DFT results

TaRu2Rh [P4/mmm], neutral Ta vacancy, 32-atom cell, from the pure elements / HSE06 (remark: doubtful: it includes the strain energy of another functional's geometry) / energy of formation 5.86 eV
LaRhPtAl2 [P4/nmm], neutral La vacancy, 30-atom cell, from the pure elements / PET-MAD-S 1.6 (machine-learned potential) / energy of formation 4.31 eV